With LAK on r2SCAN geometries, we obtain for an O atom (bonded to 1 In and 3 Ga; 2.76 Å from the defect) at an O vacancy holding one H (charge +1; as H on metal; the missing O was bonded to 1 In and 2 Ga; nearest metals Ga at 1.7 Å, In at 2.0 Å, Ga at 2.8 Å, Ga at 2.9 Å and Ga at 3.3 Å) in amorphous In-Ga-Zn-O (In:Ga:Zn = 2:3:1) (remark: such values missed their lab check; a learned potential made the glass) a C_Q(¹⁷O) of 3.34 MHz.

With ωB97M-V//r2SCAN+rVV10, we obtain for SiH₄ adsorption on Ge(100)-2×1 with a single Cl on each atom of every dimer (coverage 0.78 per nm², intact) (remark: not checked against measurements) an electronic adsorption energy ΔE_ads, exothermic negative of -0.15 eV.

Experimentally, InP (F-43m) has a defect level below the conduction band of 0.62 eV (for Ti, donor, Ti4+/Ti3+, temperature-dependent Hall effect). Calculations on Ti substituting for In in InP (indium phosphide) (in its lowest form at each charge) with HSE06 hybrid DFT yield a (1+/0) CTL above the VBM of 0.59 eV, a rate of change with pressure of ET − EV for the (+1/0) level of 7 meV/GPa and a pressure coefficient of EC − ε(+1/0) of 81 meV/GPa.

Calculations on Sn₆Nb₆Y [P6/mmm] (r2SCAN structure) with LAK + Boltzmann transport with a constant mean free path (remark: not checked against measurements) yield a transverse Lorentz-force magnetoresistance Δρ/ρ (mean over three axes, B × MFP = 100 T nm) of 4.5 %, a transverse Lorentz-force magnetoresistance Δρ/ρ (mean over three axes, B × MFP = 1000 T nm) of 54 %, a relative resistivity change from orbital motion in a longitudinal magnetic field, averaged over three axes at Bℓ = 100 T nm of 2.0 % and a relative resistivity change from orbital motion in a longitudinal magnetic field, averaged over three axes at Bℓ = 1000 T nm of 19 %.

With r2SCAN+rVV10, we obtain for wurtzite GaN with Mg on 4.17% of the cation sites and O on 4.17% of the anion sites (stress-free, one quasi-random Ga46Mg2N46O2 cell, lowest unconstrained path found for polarization reversal in 48 formula units) a V‡ per cation site of 23.27 Å^3, an axial ratio c/a at the transition state of 1.645 and a computed energy band gap (at the transition state) of 2.12 eV.

With HISS, we obtain for a Ge dangling bond back-bonded to three O atoms near the GeO₂/Ge(001) interface (3.7 Å into the amorphous GeO2 from interface 2, total charge 0, reaction: Ge-H + H2O → Ge-OH + H2) (remark: one path at one site in one model; not checked against measurements) a forward barrier height of 2.45 eV.

Calculations on RuAl (ruthenium aluminide) [Pm3̄m] (in shear on (112) along [-1-11], other stresses relaxed) with r2SCAN meta-GGA yield a small-strain shear modulus of 103 GPa.

With RPBE ΔSCF on r2SCAN+rVV10 geometries, we obtain for a C atom (bonded to H and 2 C, and to 3 Rh of the surface) of intact adsorbed MgCp2 on bare Rh(111) surface (coverage 1.01 per nm²) (remark: not checked against measurements; partly dissociated, with a bond stretched by over 18%; at best metastable, as a reacted form is lower) a core-level C 1s binding-energy shift (relative to C bonded to H, 2 C and Mg in gaseous MgCp2, after adding the adsorbate-free surface's work function) of -0.45 eV.

With r2SCAN meta-GGA, we obtain for Rh(111) under a methylated silica monolayer that faces it with 2 methyl groups and 2 hydroxyl groups per Si8O12 cell (a model of a low-k dielectric) (remark: not checked against measurements; an idealized interface; one of the cells came out magnetic) an adhesion energy of 0.096 J/m².

With HSE06 on r2SCAN geometries, we obtain for an O atom (bonded to 2 In and 2 Zn; 3.56 Å from the defect) at an O vacancy (charge +2; the missing O was bonded to 1 In and 3 Zn; nearest metals Zn at 1.9 Å, In at 2.1 Å, Zn at 2.2 Å, Zn at 3.1 Å and Zn at 3.2 Å) in a-In-Zn-O (cation ratio In:Zn = 1:1) (remark: such values missed their lab check; a learned potential made the glass) a C_Q(¹⁷O) of 1.24 MHz.

Calculations on a vacancy–F defect pair (V_N–F_O) in sinoite (disilicon dinitride oxide) (in its lowest form at each charge) with r2SCAN meta-GGA (remark: not checked against measurements) yield a P_min (q = -2, EF at VBM), lowest principal value of the elastic dipole tensor Pij (P > 0 for expansion) of -11.5 eV, a middle eigenvalue of the elastic dipole tensor, charge state -2, EF at the valence band maximum (positive for lattice expansion) of 3.3 eV and a largest principal elastic dipole component, q = -2, Fermi level referenced to and set at the VBM (positive sign for lattice dilation) of 12.3 eV.

With PBEsol ΔSCF on r2SCAN+rVV10 geometries, we obtain for a C atom (bonded to 2 H and 2 C; 1.9 Å above the adsorbate-free surface's top heavy atom) of intact adsorbed butanal on Ru(0001)-p(2×2)-O (θ = 1/4, hcp sites) (coverage 0.99 per nm²) (remark: its lab check passed, but had no case like this) a C 1s binding energy (referenced to the Fermi level, calibrated to one measured line) of 284.31 eV.